Q: What does DFT-r2SCAN give for ullmannite-type IrSbSe in P213?
A: The mean atomic volume is 20.1 Å^3/atom.

Task: estimate the DFT-r2SCAN result for rhombohedral Li2Pd2Sn in R3m.
Answer: mean atomic volume 15.1 Å^3/atom